Simulation summary

We ran r²SCAN+U+rVV10 on MgNiSiO4 [Pnma] and found that its crystal density is 4.11 g/cm^3 and its formation energy ΔE_cp relative to the most competing phases is 29 meV atom⁻¹.